Calculated properties

Ba2AgAu (space group Pmc21) | r²SCAN | elastic tensor component C44: 13.3 GPa | elastic tensor component C55: 14.5 GPa | elastic tensor component C66: 16.4 GPa
Y3AgIn (space group Cmcm) | r²SCAN | Vzz(Ag): -3.18 ×10²¹ V/m² | Ag quadrupolar asymmetry parameter ηQ: 0.09 | Vzz(In): 1.62 ×10²¹ V/m² | In quadrupolar asymmetry parameter ηQ: 0.15 | modulus of the indium nuclear quadrupole coupling e²Qq/h: 30.3 MHz | highest NQR transition frequency for In: 5.04 MHz
Mg2MnNbO6 (space group P1) | r2SCAN+U | G: 87.3 GPa | Young modulus: 223 GPa | Poisson coefficient: 0.28 | density ρ: 4.58 g/cm³ | bulk modulus under hydrostatic loading: 163 GPa | A^U: 0.22
KBa2NpO5 (space group Immm) | r²SCAN | electron effective mass for density of states calculations: 26 m_0 | electron effective density of states (Nc) at 300 K: 3.2e+21 cm⁻³ | energy separation to the next conduction band of the same spin: 0.00 eV | hole effective mass mp*: 43 m_0 | valence band DOS mass: 12 m_0 | valence-band effective DOS at 300 K: 1e+21 cm⁻³
Hf5Co6Al (space group Immm) | r²SCAN | DOS at EF with SOC: 0.32 per eV per atom | spin-orbit-corrected cohesive energy E_coh: 5.56 eV atom⁻¹
SmPdAl (space group Pnma) | r²SCAN | E_form: -0.89 eV atom⁻¹
LiUI4Cl2 (space group C2) | r2SCAN+rVV10 shifted to the HSE06 gap | n(589 nm) at 35° from the a axis: 2.17 | b-axis refractive index at 589 nm: 2.73 | refractive index at 589 nm at 50° to the c axis: 2.93
Pd8In2Se (space group P4/mmm) | r²SCAN | reflectance at a wavelength of 450 nm: 58 % | reflectance at a wavelength of 550 nm: 64 % | reflectance at a wavelength of 633 nm: 66 % | reflectance at a wavelength of 650 nm: 66 %